cubic LiGaGe (#216); PET-OMAD-S (machine-learned potential); formation energy -0.3 eV per atom
trigonal ZrWC (#156); PBEsol; volume 14 Å³ per atom